Computed values

Q: What does B3LYP-D4 (Psi4) give for the reaction of H3Si-OH with two HF molecules?
A: The E_act is 0.023 eV and the energy of reaction (Δ_rE) is -0.427 eV.

Q: What does CCSD(T) at the basis limit give for (H3C)(H3SiO)2Si-CF3 (CF2 elimination)?
A: The E_act is 1.492 eV and the energy of reaction (Δ_rE) is 0.527 eV.

Q: What does OrbMol (a learned potential, on PBE0 structures) give for the reaction of HF with F(H3C)(H3SiO)Si-OSiH3?
A: The E_act is 0.730 eV and the energy of reaction (Δ_rE) is -0.177 eV.

Task: estimate the CCSD(T) at the basis limit result for the HF + H3Si-OCF3 reaction.
Answer: E_act 1.132 eV and energy of reaction (Δ_rE) -0.364 eV

Task: estimate the MP2 (PySCF) result for F(HO)(H3C)Si-CF3 (CF2 elimination).
Answer: E_act 1.356 eV and energy of reaction (Δ_rE) 0.608 eV

Task: estimate the OrbMol (a learned potential, on PBE0 structures) result for COF2 leaving F2(HO)Si-OCF3.
Answer: E_act 1.349 eV and energy of reaction (Δ_rE) -0.098 eV

Task: estimate the OrbMol (a learned potential, on PBE0 structures) result for the exchange between CF2 and F3Si–OSiF3.
Answer: E_act 1.631 eV and energy of reaction (Δ_rE) -0.233 eV

Q: What does MP2 (PySCF, basis: jun-cc-pV(Q+d)Z) give for the HF + F2(H3C)Si-OCF3 reaction?
A: The E_act is 1.047 eV and the energy of reaction (Δ_rE) is -0.424 eV.